Q: What does DFT (r2SCAN) give for the (001) surface of YScPd (Pnma) (8.3 Å film)?
A: The density of states within about 0.2 eV of the Fermi level is 1.159 states/eV per atom.